Simulation summary

Within HSE06@PBE, 6H-SiC (+2.4% biaxial strain in the (11-20) plane) is found to have a calculated Eg (direct) of 4.023 eV. Measurements on unstrained SiC (cubic, F-43m) find a smallest direct gap of 6.0 eV (300 K).
strontium silicide (SrSi2) (R-3m) was studied in PBEsol, where its bulk resistivity at room temperature equals 33 uOhm cm.
Lu (P63/mmc) (+1% uniaxial strain along [0001]) was studied in WC, where its electronic density of states near the Fermi level (within about 0.2 eV) equals 1.631 states/eV per atom and its average electron speed at the Fermi level equals 3.241 10⁵ m/s.
B3 BeSe (-2.25% biaxial strain in the (001) plane, other dimensions held) was studied in rSCAN, where its hole conductivity effective mass (directional harmonic mean) equals 0.359 m_0, its E(ε) − E(0) equals 11.01 meV/atom and its mean in-plane stress σ∥ (positive = tensile) equals -4.660 GPa.